r²SCAN predicts that a Tl5NdS4(100) slab (space group C2/m) has a surface energy of 0.11 J/m². r²SCAN predicts that a TaMo2Be2(101) slab (space group P4/mbm) has a surface energy of 3.57 J/m². r²SCAN predicts that a Mg3WO6(10-1) slab (space group P21/c) has a surface energy of 1.14 J/m². r²SCAN gives the (100) surface of In2Mo3O12 (space group Pbcn) a surface energy of 0.41 J/m². r²SCAN gives the (101) surface of Ba3Nb5O15 (space group P4/mbm) a surface energy of 1.03 J/m². r2SCAN+rVV10 predicts that the (011) surface of As2S5 (space group P21/c) has a surface energy of 0.14 J/m². r²SCAN predicts that an Ag2BeGeS4(100) slab (space group I-4) has a surface energy of 0.60 J/m². r²SCAN predicts that the (21-32) surface of DyZn5 (space group P6/mmm) has a surface energy of 1.35 J/m². r2SCAN+rVV10 gives a Cu2SiSeS2(010) slab (space group Imm2) a surface energy of 0.54 J/m². r²SCAN gives a MgHg4Te5(312) slab (space group I-4) a surface energy of 0.19 J/m². r2SCAN+rVV10 gives a Ba2S3(211) slab (space group I41md) a surface energy of 0.63 J/m². r2SCAN+rVV10 predicts that a Ho5TeS4(10-17) slab (space group R-3m) has a surface energy of 0.95 J/m². r²SCAN predicts that a HfSi2O6(100) slab (space group C2/c) has a surface energy of 1.12 J/m². r²SCAN predicts that a SrGa2Al2(103) slab (space group I4/mmm) has a surface energy of 0.78 J/m². r²SCAN predicts that the (10-14) surface of Sc2SnSb (space group R-3m) has a surface energy of 0.62 J/m². r2SCAN+rVV10 gives the (01-14) surface of Bi4Al2S9 (space group P-3c1) a surface energy of 0.45 J/m². r²SCAN gives a PaSc3Os4(111) slab (space group Im-3m) a surface energy of 2.18 J/m². r²SCAN gives a ZnTi4N3(10-11) slab (space group P63/mmc) a surface energy of 1.99 J/m². r²SCAN gives a Co7Al3(101) slab (space group C2/m) a surface energy of 2.23 J/m². r²SCAN predicts that the (210) surface of Fe13Ga3 (space group Pm-3m) has a surface energy of 2.21 J/m². r²SCAN gives a MgZnSe2(122) slab (space group Pmn21) a surface energy of 0.48 J/m². r²SCAN predicts that the (010) surface of TbDy2Ru (space group Pnma) has a surface energy of 1.07 J/m². r²SCAN gives a Rb3BP2(110) slab (space group C2/c) a surface energy of 0.24 J/m². r2SCAN+rVV10 gives an Y10Ta4O25(102) slab (space group Pm) (remark: may be polar) a surface energy of 1.80 J/m².